First-principles data

Task: estimate the optB88-vdW result for TiV2C2 (R-3m).
Answer: average DOS within approximately ±0.2 eV of the Fermi level 0.370 states/eV per atom

Q: What does r2SCAN give for MgTiZnGa (Pmmm)?
A: The average DOS within approximately ±0.2 eV of the Fermi level is 0.430 states/eV per atom and the Fermi velocity averaged over the Fermi surface is 4.577 10⁵ m/s.